DFT results

Within r2SCAN, cobalt carbodiimide (space group P63/mmc, #194) (-2% biaxial strain in the (0001) plane) is found to have a theoretical VBM–CBM gap of 0.00 eV. Within EAM (force field), hcp Ru (space group P63/mmc) (+2% uniaxial strain along [1-100]) is found to have a min. optical phonon freq. at Γ (imag. as negative) of 182.0 cm-1. Within r²SCAN+D3(BJ)-ATM, ordered Sr0.5Ca1.5NF (space group R-3m, #166) (remark: doubtful: it includes the strain energy of another functional's geometry) is found to have a ΔEf of -2.24 eV per atom. Within HSE06, AlIr (space group P3m1, #156) (on the lattice of NiAl) is found to have an average DOS within approximately ±0.2 eV of the Fermi level of 0.360 states/eV per atom. Ag2CuSr (space group R3m, #160) was studied in vdW-DF-cx, where its volume equals 22.9 Å3/atom. Within PBEsol, LaCuN (space group P42/mmc) (remark: without LO-TO splitting) is found to have an ω_max(Γ) of 676 cm-1. Within PET-OMat-S+D3(BJ) (machine-learned potential), Mg2Zn3O5 (space group I-4m2) (-1% biaxial strain in the (001) plane) is found to have a lattice thermal conductivity (κxx + κyy + κzz)/3 at room temperature of 29.51 W/(m·K), a phonon thermal conductivity perpendicular to the c-axis at room temperature of 34.59 W/(m·K) and an isotopically pure lattice thermal conductivity κ_pure at room temperature, averaged over x, y and z of 31.71 W/(m·K). ordered GaAs0.8Sb0.2 (space group I-4m2, #119) was studied in GFN1-xTB (tight binding), where its volume equals 25.1 Å3/atom. Al2B5N6P (space group R3m, #160) (+3% biaxial strain in the (0001) plane) was studied in PBEsol, where its average DOS within approximately ±0.4 eV of the Fermi level equals 0.031 states/eV per atom, its strain energy per atom equals 22.39 meV/atom and its average in-plane normal stress (+ tensile, − compressive) equals 14.77 GPa. Within r2SCAN, Ga4In2N4PSb (space group Cm, #8) is found to have an average DOS within approximately ±0.4 eV of the Fermi level of 0.190 states/eV per atom and a frequency of the highest optical mode at Γ in the computed cell of 668.6 cm-1. ordered In0.8Al0.2P (space group Imm2, #44) was studied in BEEF-vdW, where its hole conductivity effective mass (directional harmonic mean) equals 0.182 m_0. Within HSE06, MgHf2In (space group Fm-3m) (remark: doubtful: it includes the strain energy of another functional's geometry) is found to have a ΔEf of 0.04 eV per atom. Within r2SCAN, Cl4GaIn2Na (space group P2/m, #10) (remark: without LO-TO splitting) is found to have an ω_max(Γ) of 163 cm-1. C5TiW4 (space group Amm2, #38) was studied in AM05 (remark: doubtful: it includes the strain energy of another functional's geometry), where its ΔEf equals -0.19 eV per atom. Cu2In2MgS5 (space group Cm, #8) (+1.5% biaxial strain in the (010) plane) was studied in r2SCAN, where its volume equals 21.9 Å3/atom. CuAlCOCl4 (space group P-1) (+1% uniaxial strain along [100], other dimensions held) was studied in ωB97X (remark: doubtful: the cell may not be fully relaxed), where its theoretical VBM–CBM gap equals 10.84 eV.